First-principles data

We ran DFT-r2SCAN on a tin dopant on a hafnium site in monoclinic HfO2 (in the q = -2 charge state) and found that its Sn–O distance (7th nearest O atom) is 2.58 angstrom and its k_stretch(Sn–O) for the 7th nearest O is 0.1 eV/Å².